Calculated properties

Bi3Mn2Sb3O14 [No. 166]
functional: r2SCAN+U
first-neighbor distance r(Sb–O): 1.95 Å
first-neighbor distance r(Mn–O): 2.02 Å
first-neighbor distance r(Bi–O): 2.36 Å